According to WC, a Co1 Cu2(0001) slab [P-3m1] (t_film = 6.3 Å) has a density of states within about 0.2 eV of the Fermi level of 1.127 states/eV per atom, a spin polarisation near the Fermi level of -67.12 % and a largest spin moment on one atom of 1.609 μB.

According to r²SCAN, an In1 La1 Pt1(10-10) slab [P-62m] (t_film = 19.8 Å) has a density of states within about 0.2 eV of the Fermi level of 0.738 states/eV per atom.

According to GGA-PBE, the (110) surface of Sn [Ia-3] (11.2 Å film, hydrogen-capped) has a density of states within about 0.2 eV of the Fermi level of 0.069 states/eV per atom.

At the GGA-PBEsol level, a D0c Pt3Al(101) slab (t_film = 8.9 Å) shows a density of states within about 0.2 eV of the Fermi level of 0.872 states/eV per atom.

At the vdW-DF2 level, an ordered Hf0.5Ti0.5Ge(010) slab [Amm2] (t_film = 7.6 Å) shows a density of states within about 0.2 eV of the Fermi level of 0.766 states/eV per atom.

According to LDA, the (110) surface of ZrTaC2 [P4/mmm] (4.6 Å film) has a density of states within about 0.2 eV of the Fermi level of 0.311 states/eV per atom.

According to LDA, a (001) film of CoPt (about 9 Å thick ({311} on the underlying cubic axes), with Ni for the outermost Pt) has a density of states within about 0.2 eV of the Fermi level of 1.409 states/eV per atom, a spin polarisation near the Fermi level of -72.64 % and a largest spin moment on one atom of 1.768 μB.

At the GGA-PBEsol level, an Al3 Cu1 Ni1(11-20) slab [P-3m1] (t_film = 6.1 Å) (remark: doubtful) shows a density of states within about 0.2 eV of the Fermi level of 0.476 states/eV per atom.

According to LDA, Co2 Ni1 [P-3m1] has a density of states within about 0.2 eV of the Fermi level of 0.946 states/eV per atom, a mean Fermi velocity of 3.361 10⁵ m/s, a spin polarisation near the Fermi level of -66.82 % and a largest spin moment on one atom of 1.648 μB.

According to GGA-PBEsol, a Co1 Rh1(11-20) slab [R-3m] (t_film = 3.9 Å) has a density of states within about 0.2 eV of the Fermi level of 1.811 states/eV per atom, a spin polarisation near the Fermi level of -26.11 % and a largest spin moment on one atom of 1.976 μB.

At the rev-vdW-DF2 level, a nanosheet of ordered HfSSe0.5Te0.5 [Pm] (1-layer) (remark: doubtful) shows a density of states within about 0.2 eV of the Fermi level of 0.092 states/eV per atom.

According to GGA-PBEsol, the (010) surface of NbW2Mo3 [Amm2] (6.8 Å film) has a density of states within about 0.2 eV of the Fermi level of 0.923 states/eV per atom.

At the GGA-PBEsol level, an Ag1 Al2 Ni1(11-20) slab [R-3m] (t_film = 7.0 Å) shows a density of states within about 0.2 eV of the Fermi level of 0.618 states/eV per atom.

According to GGA-PBE, a thin film exposing the (111) face of Ag1 Al3 (thickness t ≈ 9 Å) (remark: doubtful) has a density of states within about 0.2 eV of the Fermi level of 0.360 states/eV per atom.

At the GGA-PBE level, Fe4 Ni1 [I4/m] shows a density of states within about 0.2 eV of the Fermi level of 0.879 states/eV per atom, a spin polarisation near the Fermi level of -53.13 % and a largest spin moment on one atom of 2.602 μB.

According to GGA-PBE, a thin film exposing the (10-10) face of N1 Nb1 (~8 Å thick, outermost Nb replaced by Zr) has a density of states within about 0.2 eV of the Fermi level of 0.414 states/eV per atom.

According to r²SCAN, a rocksalt NiH(110) slab (t_film = 9.1 Å) has a density of states within about 0.2 eV of the Fermi level of 0.560 states/eV per atom.

At the RPBE level, the (11-20) surface of Fe2TeSe [R-3m] (7.3 Å film) (remark: doubtful) shows a density of states within about 0.2 eV of the Fermi level of 1.910 states/eV per atom.

At the LDA level, a Co1 Pd1(11-20) slab [R-3m] (t_film = 5.4 Å) shows a density of states within about 0.2 eV of the Fermi level of 1.373 states/eV per atom, a spin polarisation near the Fermi level of -80.76 % and a largest spin moment on one atom of 2.042 μB.

According to r²SCAN, NbC [F-43m] has a density of states within about 0.2 eV of the Fermi level of 0.428 states/eV per atom and a mean Fermi velocity of 5.985 10⁵ m/s.

According to GGA-PBE, an Al1 As1 Ba2(010) slab [Amm2] (t_film = 7.6 Å) has a density of states within about 0.2 eV of the Fermi level of 1.013 states/eV per atom.

According to GGA-PBEsol, the (001) surface of rock-salt YSb [Fm-3m] (9.2 Å film) has a density of states within about 0.2 eV of the Fermi level of 0.137 states/eV per atom.

At the GGA-PBEsol level, a Pt3 W1(100) slab [I4/mmm] (t_film = 5.9 Å) shows a density of states within about 0.2 eV of the Fermi level of 1.010 states/eV per atom.

According to GGA-PBE, a Hf1 N2 Ta1(11-20) slab [P-6m2] (t_film = 4.5 Å) has a density of states within about 0.2 eV of the Fermi level of 0.697 states/eV per atom.

According to GGA-PBEsol, an Ir1 Ni1 Ru1 Si6(100) slab [Imm2] (t_film = 3.9 Å) has a density of states within about 0.2 eV of the Fermi level of 0.421 states/eV per atom.

According to LDA, a Ga1 Li2 P1 Te1(110) slab [P4/mmm] (t_film = 5.0 Å) (remark: doubtful) has a density of states within about 0.2 eV of the Fermi level of 0.544 states/eV per atom.

According to r²SCAN, a (110) film of NaTl (about 8 Å thick) has a density of states within about 0.2 eV of the Fermi level of 0.634 states/eV per atom.

According to GGA-PBEsol, an In2 Mg1(010) slab [C2/m] (t_film = 10.8 Å) has a density of states within about 0.2 eV of the Fermi level of 0.427 states/eV per atom.

According to GGA-PBE, a thin film exposing the (001) face of Ni1 Si1 (~8 Å thick, outermost Si replaced by Al) (remark: doubtful) has a density of states within about 0.2 eV of the Fermi level of 0.354 states/eV per atom.

At the LDA level, an As2 Ca1 Co2(101) slab [I4/mmm] (t_film = 11.2 Å) shows a density of states within about 0.2 eV of the Fermi level of 0.819 states/eV per atom, a spin polarisation near the Fermi level of 2.86 % and a largest spin moment on one atom of 0.115 μB.

According to GGA-PBE, a (001) film of Au2Al (about 9 Å thick, with Ga for the outermost Au) has a density of states within about 0.2 eV of the Fermi level of 0.333 states/eV per atom.

At the GGA-PBE level, a L12 LiAl3(111) slab (t_film = 4.6 Å) (remark: doubtful) shows a density of states within about 0.2 eV of the Fermi level of 0.432 states/eV per atom.